[r2SCAN+rVV10] amorphous SiO2 film surface with an areal OH density of 4.1/nm², reaction Co(CO)3(NO) → Co(CO)2(NO)* + CO, 1.45 nm² periodic slab model (remark: one patch of a glass that a learned potential made; the slab has a lower form): Co-O distance at the transition state (a bond that the reaction forms) = 2.42 Å, Co-C distance at the transition state (a bond that the reaction breaks) = 2.87 Å, lower bound on the transition state's imaginary frequency = 53 cm-1, zero-point correction to the transition-state energy (relative to the separated reactants) = -0.06 eV